DFT results

orthorhombic ferric oxyhydroxide (FeO2H) in Pnnm; r2SCAN; enthalpy of formation: -1.40 eV per atom; vs lab value: Fe2O3(H2O) (phase not stated): formation enthalpy = -1118.8 kJ/mol (298 K)
MnCu2BeAs in P4/nmm; r2SCAN+rVV10; enthalpy of formation: -0.16 eV per atom
triclinic Li3B2Cl9 in P-1; r2SCAN; net magnetic moment μ: 0.00 μ_B/atom
orthorhombic K5Mo3Re8O31 in Amm2; r2SCAN (remark: the magnetic order is undecided); maximum local magnetic moment: 0.26 μ_B; spontaneous magnetization: 0.02 T; absolute DOS spin polarization at EF: 15 %
hexagonal CsCrF4 in P-62m; r2SCAN+rVV10; maximum local magnetic moment: 2.33 μ_B; spontaneous magnetization: 0.00 T; min(E_non-FM) − EFM: -22 meV per magnetic atom
La9Rh2Si2P7 in I4/mmm; r2SCAN; computed band gap: 0.00 eV
monoclinic Fe2O(OH)2Cl2 in C2/m; r2SCAN+rVV10; D_calc: 3.29 g/cm3; energy of cohesion: 4.12 eV per atom
rhombohedral Ba4Co2Fe2O11 in R-3m; r2SCAN; D_calc: 5.86 g/cm3; energy relative to the most stable decomposition products: 10 meV/atom; energy of cohesion: 5.23 eV per atom